Computed values

At the LDA level, wurtzite Al0.67Sc0.33N with 16.7% B on the cation sublattice ((0001) layer under equibiaxial strain of 0%, one Al24Sc16B8N48 special quasi-random cell, domain-wall-free polarity inversion through the h-BN-like layered structure) (remark: not checked against measurements) shows a polarization reversal barrier of 200.3 meV per formula unit and an E_reversed − E_initial (dopants fixed in place) of 35.7 meV per formula unit.